First-principles data

Task: estimate the r2SCAN+rVV10//rev-vdW-DF2 result for the reaction Ir(acac)3* → Ir(CH3C(O)CC(CH3)O)(acac)2* + H* on Ir(211) precovered with 5.5 CO per nm² (1.82 nm² cell, acac: acetylacetonate) (remark: the same calculation in rev-vdW-DF2 missed its lab check on clean surfaces' barriers).
Answer: E_a from the adsorbed reactant 0.38 eV and ΔE_a,app (covered − clean), with gas-phase reference states 1.14 eV